According to DFT (PBEsol), Zn diffusion along the (10-12)[1-210] symmetric tilt grain boundary in hcp Ru (remark: the same calculation in r2SCAN missed its lab check) has an activation energy including any defect formation (along [1-210]) of 3.71 eV and an activation energy including any defect formation (along [10-1-1]) of 4.09 eV.
According to HSE06 ΔSCF, an O atom (bonded to 1 Ga at 1.81 Å, 1 Al at 1.83 Å and 1 Mg at 1.94 Å; bonded to the added Mg; 0.3 Å into the amorphous Al2O3 from the interface) at a Ga dangling bond (backed by two As and one O) with Mg in place of the Ga (charge +2; 0.2 Å into the amorphous Al2O3 from the interface) in a stack of Al2O3 on gallium-terminated (001) GaAs (remark: atoms' shifts narrowly missed their lab check; one small model of the interface; includes a wider rearrangement of the stack; atoms move off their sites; the defect has rebonded away from its first site) has a core-level O 1s binding-energy shift (relative to the mean line inside the amorphous Al2O3 without the defect) of -0.68 eV.
According to LAK on r2SCAN geometries, a Ga atom (with a share of the trapped electrons; neighbours O at 1.89, 1.92 and 1.93 Å; nearest metal Zn at 2.37 Å; 3.08 Å from the defect) at an O vacancy holding one H (charge -1; as H on metal; the missing O was bonded to 2 Ga and 2 Zn; nearest metals Zn at 1.8 Å, Zn at 2.2 Å, Ga at 2.7 Å, Ga at 3.1 Å and Ga at 3.4 Å) in amorphous indium gallium zinc oxide with an atomic ratio of In:Ga:Zn = 1:3:6 (remark: such values missed their lab check; a learned potential made the glass; it may ionize in a larger cell; metals trap two of the electrons, and in HSE06 such forms are almost never as stable as charge +1) has a quadrupole coupling C_Q of ⁷¹Ga of -22.9 MHz and a field-gradient asymmetry η of 0.35.
According to PBEsol ΔSCF on r2SCAN+rVV10 geometries, a C atom (in C4H10AlO; bonded to H, O and 2 C) of the adsorbed product of the step O-H* + AlMe2(OiPr) → O-AlMe(OiPr)* + CH4 on non-crystalline SiO2 carrying 4.1 OH per nm² of surface (coverage 0.69 × 10¹⁴ cm⁻²) (remark: its lab check passed, but had no case like this; one small patch, and a learned potential made the glass; the surface is metastable, as it has a lower form; the product may have lower forms) has a core-level C 1s binding energy (from the vacuum level of the adsorbate-free surface, calibrated to one measured line) of 291.95 eV.
According to PBE0-D3(BJ)/SMD//B3LYP-D4 with 12 explicit outer waters, the aqueous equilibrium [WO(OH)3(H2O)2] + H3PO4 ⇌ [WO(H2PO4)(OH)2(H2O)2] + H2O (ligand, in any protonation state: phosphate) (remark: not checked against measurements, and ωB97M-V/SMD's mean absolute error on binding constants is 2.5 log units; a structure keeps a stray imaginary mode) has a log10 of the equilibrium constant at 25 °C of 2.5.
At the LAK on r2SCAN geometries level, an O atom (bonded to 2 Ga; 3.47 Å from the defect) at an O vacancy (charge 0; the missing O was bonded to 2 Ga and 1 Zn; nearest metals Ga at 1.7 Å, Zn at 1.7 Å, Ga at 2.4 Å, Ga at 3.2 Å and Ga at 3.5 Å) in amorphous Ga-Zn mixed oxide with a molar Ga-to-Zn ratio of 2:1 (remark: such values missed their lab check; a learned potential made the glass) shows a quadrupole coupling C_Q of ¹⁷O of 4.18 MHz.
According to harmonic transition-state theory on rev-vdW-DF2, IrCl(CO)3* → IrCl(CO)2* + CO* on NH-precovered Ir(111) (5.8 NH/nm²) (A = 1.03 nm²) (remark: this method missed its lab check on clean surfaces' barriers; the layer rearranges into a higher form than its reference, and a lower one may exist; may be too fast, as any rise to the separated fragments isn't counted) has a log10 of the reaction probability per collision from the gas (300 °C, if the layer doesn't block it) of 0.0.
According to rev-vdW-DF2//r2SCAN+rVV10, a freestanding WSe2 monolayer with adsorbed CF4 (non-dissociative adsorption, θ = 0.66 nm⁻²) (remark: not checked against measurements) has an adsorption energy (negative if bound) of -0.14 eV.
At the harmonic transition-state theory on optB88-vdW//rev-vdW-DF2 level, (CH3)2NNH2(ads) → CH3N(CH2)NH2(ads) + H(ads) on acetylacetonate-covered Mo(110) (2.3 ligands/nm²) (1.75 nm² cell, acac: acetylacetonate) (remark: the same calculation in rev-vdW-DF2 missed its lab check on clean surfaces' barriers; the layer has a lower arrangement that the search missed; any barrier to entering the layer is left out; may be too fast, as any rise to the separated fragments isn't counted) shows a log10 of the reaction probability per collision from the gas (300 °C, if the layer doesn't block it) of -0.2.
According to r2SCAN on r2SCAN+rVV10 geometries, a C atom (in C2H5Al; bonded to 3 H and C) of the adsorbed product of the step O-H* + O-AlEt2* → (O)2AlEt* + C2H6 (earlier: AlEt3 monomer binds at O-H and loses Et as C2H6) on hydroxylated (0001) surface of hexagonal La2O3 with 10.0 OH groups per nm² (coverage 0.83 × 10¹⁴ cm⁻²) (remark: one of several forms of this termination; the surface is metastable, as it has a lower form; the product may have lower forms; a little less sure, as it converged slowly) has a Bader charge of C (with the core hole, counting its charge) of -1.07 e and an adsorbate's gain of Bader electrons with the core hole (which overstates the charge transfer) of 0.08.
According to HSE06 on r2SCAN geometries, a Ga atom (with a share of the trapped electrons; neighbours O at 1.86, 1.90 and 1.91 Å; nearest metal Zn at 2.40 Å; 1.45 Å from the defect) at an O vacancy (charge 0; the missing O was bonded to 1 Ga and 3 Zn; nearest metals Ga at 1.4 Å, Zn at 1.7 Å, Zn at 2.0 Å, Zn at 2.3 Å and Zn at 3.4 Å) in amorphous Ga-Zn mixed oxide with a molar Ga-to-Zn ratio of 1:5 (remark: such values missed their lab check; a learned potential made the glass) has a quadrupole coupling C_Q of ⁷¹Ga of -14.5 MHz and a field-gradient asymmetry η of 0.13.
According to RPBE//rev-vdW-DF2, the reaction Al(N(CH3)2)(dmap)* → Al(N(CH3)2)* + dmap* on Al/Cu-terminated η2-CuAl(001) (axes b < c < a) (dmap: 1-dimethylamino-2-propoxide) (remark: this method puts whole depositions too far uphill) has a reaction energy (each species adsorbed separately) of 0.41 eV.